Calculated properties

According to MACE-MPA-0 (machine-learned potential), Ir₈CuAg (P4/m) has a lowest optical phonon frequency at Γ (imaginary shown as negative) of 86.40 cm^-1.

According to SevenNet-0 (machine-learned potential), Mo₂Co (I4/mcm) has a lowest optical phonon frequency at Γ (imaginary shown as negative) of 89.01 cm^-1.

According to PET-OMAD-S+D3(BJ) (machine-learned potential), C2H8IN (C2/m) (at 3 GPa) (remark: doubtful: it relaxed to a cell whose proportions differ from the given one's by over 8%) has a lowest optical phonon frequency at Γ (imaginary shown as negative) of 33.03 cm^-1.

At the DFT (r2SCAN) level, Cs2GeF6 (Fm-3m) shows a lowest optical phonon frequency at Γ (imaginary shown as negative) of 63.98 cm^-1, a mean electronic dielectric constant ε∞ of 2.015, a directionally averaged long-wavelength refractive index of 1.419 and a birefringence Δn (ne − no) of 0.000.

According to DFT-PBEsol, ReMo₃O₁₂ (Im3̄m) has a lowest optical phonon frequency at Γ (imaginary shown as negative) of -143.3 cm^-1.

At the MACE-MPA-0 (machine-learned potential) level, Co₄PtNi (P6̄m2) shows a lowest optical phonon frequency at Γ (imaginary shown as negative) of 60.64 cm^-1.

According to MACE-MPA-0 (machine-learned potential), Ti₅Mo₄Ru (P4/mmm) has a lowest optical phonon frequency at Γ (imaginary shown as negative) of 31.11 cm^-1.

At the GFN1-xTB (tight binding) level, InAl₃BAs₅ (R3m) shows a lowest optical phonon frequency at Γ (imaginary shown as negative) of -27.48 cm^-1.